Computed values

When CaNiIn4 (Cmcm) is calculated with r2SCAN+rVV10, the E_form is -0.39 eV/atom.

When HfV3O9 (Cc) is calculated with r2SCAN+U, the volume per atom is 16.8 Å³ per atom.

When Hf5C4N (R-3m) is calculated with r2SCAN, the E_form is -1.29 eV/atom.

We ran PBEsol on V2NH (R-3m) and found that its E_form is -0.92 eV/atom.